{"formula": "cubic LiCsSi2", "sg": "Fd-3m", "xc": "r2SCAN meta-GGA", "formation enthalpy [eV per atom]": -0.17}